Calculated properties

formula; space group; case; theory; result
CuPt-ordered In₀.₅Ga₀.₅Sb; R3m, rhombohedral; -; PBEsol; "a-axis length 4.468 angstrom; cell parameter along the c axis 21.94 angstrom"
zirconium niobium carbide (Zr₃NbC₄); R3̄m, rhombohedral; Na_Zr (site 2 of 2), 1 of 12 replaced; PBEsol; "a-axis length 3.264 angstrom; cell parameter along the c axis 32.05 angstrom; ⟨dNN⟩ (dopant site, 6-fold coordination) 2.421 angstrom; relative variation of the volume per atom 0.488 %"